Computed values

- monoclinic Lu₁₂Sb₃AsO₂₈ (C2/m), (301̄) face: DFT-r2SCAN ionization potential (IP) 6.17 eV